Calculated properties

CoV (space group Pm-3m) | r²SCAN | computed band gap 0.00 eV
Cu2O3Sr (space group Cmmm), Cd at the Sr position (Cd_Sr), substitution level 1/6 | BLYP | substitution energy 4.81 eV
Br6Cu2Sn (space group R-3), freestanding sheet, 1-layer slab | HSE06+D3 | electron affinity 4.96 eV
InN3O6Tl2 (space group C2) | HSE | hole mass (harmonic mean over directions) 1.923 m_e
MgYPd5P2 (space group P4/mmm) | r²SCAN | elastic constant C33 211.0 GPa | elastic constant C44 71.80 GPa | Poisson's ratio (Hill average) 0.327 | longitudinal speed of sound in a polycrystal 5.189 km/s | transverse speed of sound in a polycrystal 2.634 km/s | elastic Debye temperature 350.2 K
AlNi4Zn(1 0 0) surface (space group C2/m), 7.6 Å slab | HISS | computed band gap 0.00 eV
MoPdTi2 (space group Fm-3m) | EV93 | computed band gap 0.00 eV
Au3BiSr4 (space group I4/mmm), Ag at the Au position (Ag_Au) (site 1 of 2), substitution level 1/15 | HSE | substitution energy 0.78 eV